We ran r2SCAN+rVV10 on the band of the N-H stretch of NH bonded to two Si (one mode per cell) at the reacting site after the step N-H* + MoCl5 → N-MoCl4* + HCl on β-Si3N4(0001) with 6.0 NH2 and 6.0 NH per nm² (1.5 nm² cell) (remark: such values missed their lab check in r2SCAN+rVV10; the product may have lower forms) and found that its harmonic frequency ω is 3474 cm^-1, its anharmonic wavenumber estimated from a Morse potential is 3312 cm^-1 and its harmonic vibrational frequency upon H-to-D isotopic substitution is 2539 cm^-1.

When a Si-on-C antisite in 4H-SiC (4H polytype, charge +1, nearly C3v symmetry, local vibrational mode: the only one, in a phonon gap) is calculated with RPBE at r2SCAN's lattice (remark: its lab check passed, but had no case like this; may depend on the cell's size and k-points), the harmonic frequency ω is 657 cm^-1.

We ran r2SCAN+rVV10 on the band of the bend of OH bonded to three Al (the higher in wavenumber of 2 such; 7 modes per cell) on OH-terminated α-Al2O3(0001) with 5.1 terminal OH nm⁻² and 5.1 bridging OH nm⁻² (1.4 nm² cell) (remark: such values missed their lab check in r2SCAN+rVV10) and found that its intensity-weighted band center in the harmonic approximation is 1081 cm^-1 and its harmonic vibrational frequency upon H-to-D isotopic substitution is 779 cm^-1.

When the band of the skeletal bend at C bonded to two C and N (mixed with the skeletal bend at CH bonded to two C; skeletal bend at Hf bonded to N and six O; the 3rd highest in wavenumber of 4 such; one mode per cell) at the reacting site after the step OH* + aniline → NHPh* + H2O on hydroxylated m-HfO2(-111) (2.3 terminal OH and 2.3 μ-OH per nm²) (1.3 nm² cell) is calculated with rev-vdW-DF2 (remark: such values missed their lab check in r2SCAN+rVV10; the product may have lower forms), the harmonic frequency ω is 478 cm^-1.

We ran rev-vdW-DF2 on the band of the Si-H stretch of SiH3 bonded to O (3 modes per cell) at the reacting site after the step O-H* + SiH3(NiPr2) → O-SiH3* + HNiPr2 on (101) surface of α-cristobalite SiO2 with 4.9 Q³ silanols/nm² (1.6 nm² cell) (remark: such values missed their lab check in r2SCAN+rVV10; the product may have lower forms) and found that its intensity-weighted band center in the harmonic approximation is 2161 cm^-1.

When the band of the Si-As stretch of AsH2 bonded to Si (mixed with the motion of the slab's own bonds; one mode per cell) at the reacting site after the step AsH3(g) → AsH2* + H* (at the two atoms of one dimer (bare Si and bare Ge)) on clean Si(001)-2×1 (2.4 nm² cell) is calculated with PBEsol (remark: the product may have lower forms; less sure, as it couples to atoms that were held), the harmonic frequency ω is 393 cm^-1.

We ran HSE06 at r2SCAN's lattice on interstitial O in wurtzite GaN in P63mc (charge 0, Cs symmetry, local vibrational mode: the 3rd highest of 3, in a phonon gap) (remark: its lab check passed, but had no case like this) and found that its harmonic frequency ω is 385 cm^-1.

When an interstitial H atom adjacent to an interstitial H atom in cubic diamond (C) (charge 0, C3v symmetry, local vibrational mode: the 2nd highest of 3, shared by the defect's H and H) is calculated with r2SCAN, the harmonic frequency ω is 3668 cm^-1, the harmonic frequency with both H atoms of the defect replaced by D is 2680 cm^-1 and the harmonic frequency with ¹³C replacing one ¹²C atom 1.01 Å from the defect's H is 3661 cm^-1.

When an interstitial H atom adjacent to a F-for-O substitution in anatase TiO2 (charge +2, C1 but nearly Cs symmetry, local vibrational mode: the 2nd highest of 2, a bend or wag of H across its bond to O) is calculated with PBEsol at r2SCAN's lattice (remark: the defect's name may not fit its relaxed structure), the harmonic frequency ω is 878 cm^-1.

When the band of the umbrella of CH3 bonded to N (mixed with the antisymmetric deformation of CH3 bonded to N; antisymmetric deformation of CH3 bonded to Si; the higher in wavenumber of 2 such; one mode per cell) at the reacting site after the step SiMe3(NMe2) → SiMe3* + NMe2* on bare AlN(10-10) (0.9 nm² cell) is calculated with PBEsol (remark: the product may have lower forms), the harmonic frequency ω is 1382 cm^-1.

We ran HSE06 at r2SCAN's lattice on an interstitial H atom adjacent to a N-for-O substitution in bixbyite In2O3 (charge 0, C1 symmetry, local vibrational mode: the 2nd highest of 4, a bend or wag of H across its bond to N) and found that its harmonic frequency ω is 1019 cm^-1.

When the band of the skeletal bend at N bonded to two C, Hf and Ru (the lower in wavenumber of 2 such; one mode per cell) at the reacting site after the step Hf(NMe2)4 → Hf(NMe2)3* + NMe2* on bare (0001)-oriented Ru (1.0 nm² cell) is calculated with PBEsol (remark: such values missed their lab check in r2SCAN+rVV10; the product may have lower forms), the harmonic frequency ω is 418 cm^-1.